Simulation summary

DFT-HSE06 gives Ga-site Na (NaGa) in α-gallium mononitride (charge 0, spin 1, about Cs symmetry, nucleus: Ga with 4 N at 1.87 to 1.98 Å, 3.96 Å from the atom with the most spin) a nuclear quadrupole coupling constant (NQCC) of gallium-69 of -18.7 MHz, an asymmetry of the EFG tensor of 0.51, a spin density integrated over the atom's Voronoi cell of -0.002 electrons, a s-projected spin magnetization within the atom's PAW sphere of -0.001 electrons, a site-projected net spin of p character (PAW sphere) of -0.002 electrons and a d-projected spin magnetization within the atom's PAW sphere of 0.001 electrons.